Computed values

Within r²SCAN, BSc3Tl in Pm-3m is found to have a crystal density of 5.69 g/cm^3, a formation energy with respect to competing phases of 70 meV per atom, a cohesive energy of 4.51 eV atom⁻¹ and a DOS at the Fermi level of 0.78 per eV per atom.
Within r²SCAN, Ca2IrNiO6 in C2/m is found to have a crystal density of 6.27 g/cm^3, a formation energy with respect to competing phases of 23 meV per atom and a cohesive energy of 5.22 eV atom⁻¹.
Within r²SCAN+U, NiO6Sr3Yb in C2/c is found to have a crystal density of 6.48 g/cm^3 and a formation energy with respect to competing phases of -3 meV per atom.
Within r²SCAN, K2BaGe4 in R3m is found to have a crystal density of 3.62 g/cm^3 and a cohesive energy of 3.12 eV atom⁻¹.
scheelite-type MoO4Sr was studied in r²SCAN+U, where its crystal density equals 4.68 g/cm^3 and its formation energy with respect to competing phases equals -266 meV per atom. In experiments on MoO4Sr (I41/a), the density is 4.662 g/cm³ (scheelite).
Within r²SCAN, NaSn3 in I4132 is found to have a crystal density of 5.79 g/cm^3, a cohesive energy of 2.69 eV atom⁻¹ and a DOS at the Fermi level of 0.54 per eV per atom.
Within r²SCAN+rVV10, Ge2Sb2Te5 in P3m1 is found to have a crystal density of 6.28 g/cm^3, a formation energy with respect to competing phases of 10 meV per atom and a cohesive energy of 3.00 eV atom⁻¹. Experimentally, Ge2Sb2Te5 (phase not stated) has a density of 6.15 g/cm³ (approximate).
Within r²SCAN, Si5O7Cl6 in C2 is found to have a crystal density of 1.74 g/cm^3, a formation energy with respect to competing phases of 13 meV per atom and a cohesive energy of 5.19 eV atom⁻¹.
CaZrN2 in R-3m was studied in r²SCAN, where its crystal density equals 4.98 g/cm^3 and its cohesive energy equals 6.10 eV atom⁻¹.
Within r²SCAN+rVV10, IMnS in Pmmn is found to have a crystal density of 4.51 g/cm^3, a formation energy with respect to competing phases of 60 meV per atom, a cohesive energy of 3.41 eV atom⁻¹ and a DOS at the Fermi level of 0.61 per eV per atom.
CsAgH2 in I-42d was studied in r²SCAN, where its crystal density equals 5.15 g/cm^3, its formation energy with respect to competing phases equals 2 meV per atom and its cohesive energy equals 2.19 eV atom⁻¹.
CoTaO4 in I41md was studied in GGA-PBE, where its crystal density equals 8.01 g/cm^3 and its cohesive energy equals 6.28 eV atom⁻¹.